Q: What does r2SCAN+rVV10 with HSE06 band edges give for the rhombohedral GaF3(10-14)/cubic SrTiO3(110) heterojunction?
A: The valence band offset of GaF3 with respect to SrTiO3 is -3.41 eV and the conduction band offset of GaF3 with respect to SrTiO3 is 1.01 eV.

Q: What does r2SCAN+rVV10 with HSE06 band edges give for the cubic AlSb(110)/PbFCl-type BaHBr(001) heterojunction?
A: The valence band offset of AlSb with respect to BaHBr is 1.13 eV and the conduction band offset of AlSb with respect to BaHBr is -1.40 eV.

Task: estimate the r2SCAN+rVV10 with HSE06 band edges result for P42/mnm MgF2(110) on C2/c Nb2O5(100).
Answer: valence band offset of MgF2 with respect to Nb2O5 -2.08 eV and conduction band offset of MgF2 with respect to Nb2O5 3.45 eV

Task: estimate the r2SCAN+rVV10 with HSE06 band edges result for the cubic NaF(100)/tetragonal K2MgH4(001) heterojunction.
Answer: valence band offset of NaF with respect to K2MgH4 -4.19 eV and conduction band offset of NaF with respect to K2MgH4 0.0465 eV

Q: What does r2SCAN+rVV10 with HSE06 band edges give for the cubic CuBr(110)/monoclinic Al2O3(100) heterojunction, coincidence cell 2?
A: The valence band offset of CuBr with respect to Al2O3 is 2.70 eV and the conduction band offset of CuBr with respect to Al2O3 is -1.75 eV.

Task: estimate the r2SCAN+rVV10 with HSE06 band edges result for the tetragonal Ba3In2O6(001)/cubic CdS(100) heterojunction.
Answer: valence band offset of Ba3In2O6 with respect to CdS -0.207 eV and conduction band offset of Ba3In2O6 with respect to CdS -0.202 eV

Task: estimate the r2SCAN+rVV10 with HSE06 band edges result for the tetragonal PbClF(001)/tetragonal CaO2(001) heterojunction.
Answer: valence band offset of PbClF with respect to CaO2 -1.52 eV and conduction band offset of PbClF with respect to CaO2 -2.35 eV

Task: estimate the r2SCAN+rVV10 with HSE06 band edges result for F-43m CuI(110) on Imma Zn2SnO4(010) [spinel (110)].
Answer: valence band offset of CuI with respect to Zn2SnO4 1.97 eV and conduction band offset of CuI with respect to Zn2SnO4 1.71 eV